amorphous SiO2 with 4.1 OH per nm², etch step (*O)3Si(OH) + HF(g) → (*O)2SiF(OH) + *OH (HF breaking the Si-O back bond), at a site where one Si atom starts bonded to O at 1.59, O at 1.61, O at 1.64, O at 1.65 Å, 1.45 nm² cell | transition-state theory on ωB97M-V//r²SCAN+rVV10 (remark: r2SCAN+rVV10 missed its lab check on barriers; a higher saddle may lie on the way; one patch of a glass that a learned potential made; one site of one small amorphous model; the surface is metastable, as it has a lower form) | log10 of the rate per vacant site in s⁻¹ for barrier crossing from the gas phase, 1 Torr and 25 °C -10.2 | log10 of the rate per vacant site in s⁻¹ for barrier crossing from the gas phase, 1 Torr and 250 °C -4.9 | log10 of the rate per vacant site in s⁻¹ for barrier crossing from the gas phase, 1 Torr and 600 °C -2.0 | log10 k_ads→TS (s⁻¹) at 25 °C, adsorbed state as reactant -9.7 | log10 k_ads→TS (s⁻¹) at 250 °C, adsorbed state as reactant -0.1 | log10 k_ads→TS (s⁻¹) at 600 °C, adsorbed state as reactant 5.1
Si(110) with a single hydrogen atom chemisorbed on each first-layer silicon atom, etch step (*Si)(*SiH)2SiH + H2O(g) → (*Si)(*SiH)2Si(OH) + H2(g) (H2O replacing H), 1.25 nm² supercell | transition-state theory on rev-vdW-DF2//r²SCAN+rVV10 (remark: r2SCAN+rVV10 missed its lab check on barriers) | base-10 logarithm of the reaction rate in s⁻¹ per unoccupied site, starting from the gaseous reactant at 1 Torr and 25 °C -19.2 | base-10 logarithm of the reaction rate in s⁻¹ per unoccupied site, starting from the gaseous reactant at 1 Torr and 250 °C -10.0 | base-10 logarithm of the reaction rate in s⁻¹ per unoccupied site, starting from the gaseous reactant at 1 Torr and 600 °C -5.0 | log10 of the elementary-step rate constant in s⁻¹ from the adsorbed state at T = 25 °C -13.1
Si0.5Ge0.5(100) with Si–OH and Ge–H on every dimer, alternating between the two sides of the row, etch step (*Ge)(*GeH)(*Si)Si(OH) + HCl(g) → (*Ge)(*GeH)SiCl(OH) + *SiH (HCl breaking the Si-Si back bond), initial d(Si–O) = 1.66 Å, d(Si–Si) = 2.36 Å, d(Si–Ge) = 2.40 and 2.47 Å at the reacting Si, 2.36 Å bond cleaved, 1.22 nm² supercell | transition-state theory on r²SCAN+rVV10 (remark: this method missed its lab check on barriers; a lower path may exist; one random arrangement of the alloy) | base-10 logarithm of the reaction rate in s⁻¹ per unoccupied site, starting from the gaseous reactant at 1 Torr and 25 °C -12.0 | base-10 logarithm of the reaction rate in s⁻¹ per unoccupied site, starting from the gaseous reactant at 1 Torr and 250 °C -5.9 | base-10 logarithm of the reaction rate in s⁻¹ per unoccupied site, starting from the gaseous reactant at 1 Torr and 600 °C -2.5 | log10 of the elementary-step rate constant in s⁻¹ from the adsorbed state at T = 25 °C -9.3 | log10 of the elementary-step rate constant in s⁻¹ from the adsorbed state at T = 250 °C 0.0 | log10 of the elementary-step rate constant in s⁻¹ from the adsorbed state at T = 600 °C 5.0
otherwise H-terminated Ge(001)-(2×1), reaction H2O(g) → OH* + H* (dissociative adsorption) at the two atoms of one dimer (bare Ge and bare Ge), surface cell area 2.56 nm² | transition-state theory on HSE06-D3(BJ)//r²SCAN+rVV10 (remark: r2SCAN+rVV10 missed its lab check on barriers) | log₁₀ of the rate of crossing the barrier from the gas, per free site, in s⁻¹, at p = 1 Torr and T = 300 °C 0.3 | log₁₀ of the rate of crossing the barrier from the gas, per free site, in s⁻¹, at p = 1 Torr and T = 400 °C 0.6 | log₁₀ of the rate of crossing the barrier from the gas, per free site, in s⁻¹, at p = 1 Torr and T = 500 °C 0.8 | log10 k_ads→TS (k in s⁻¹) at 300 °C 6.1 | log10 k_ads→TS (k in s⁻¹) at 400 °C 6.9 | log10 k_ads→TS (k in s⁻¹) at 500 °C 7.5
β-phase Si3N4(0001) with surface group densities of 6.0 nm⁻² (NH2) and 6.0 nm⁻² (NH), reaction N-H* + WCl5 → N-WCl4* + HCl (first ligand exchange), surface cell area 1.50 nm² | transition-state theory on rev-vdW-DF2//r²SCAN+rVV10 (remark: r2SCAN+rVV10 missed its lab check on barriers; a lower path may exist) | log₁₀ of the rate of crossing the barrier from the gas, per free site, in s⁻¹, at p = 1 Torr and T = 400 °C 4.4 | lg(k/s⁻¹), intermediate → TS, at 100 °C 5.5 | lg(k/s⁻¹), intermediate → TS, at 200 °C 7.0 | lg(k/s⁻¹), intermediate → TS, at 300 °C 7.9 | lg(k/s⁻¹), intermediate → TS, at 400 °C 8.6